copper chromium oxide CuCrO2 (C2/m, monoclinic), +0.5% biaxial strain in the (001) plane by HSE06 → total magnetic moment per atom 0.00 μ_B/atom
chromium titanium vanadium nitride CrTiVN3 (P-3m1, trigonal) by PBEsol → total magnetic moment per atom 0.31 μ_B/atom
Al-In-Mn-Ni compound AlInMnNi (P4/mmm, tetragonal), +1% biaxial strain in the (001) plane by LDA → total magnetic moment per atom 0.54 μ_B/atom
aluminum iron oxide AlFe3O6 (R3, rhombohedral) by HSE06 → total magnetic moment per atom 0.50 μ_B/atom
CrAu4 (I4/m), spins ferromagnetic by rSCAN → total magnetic moment per atom 0.83 μ_B/atom
Fe-Mn-Co-Ni compound FeMnCoNi (Pmmm, orthorhombic) by PBE → total magnetic moment per atom 2.16 μ_B/atom; vs experiment: FeMnCoNi (fcc, Fm-3m): saturation moment per atom 0.19 μB (as-cast, not at 0 K)
Fe-Co compound FeCo6 (R-3m, rhombohedral), +1.5% biaxial strain in the (0001) plane by PBEsol → total magnetic moment per atom 1.74 μ_B/atom
CdMnS2 (I-42d) by r2SCAN → total magnetic moment per atom 0.00 μ_B/atom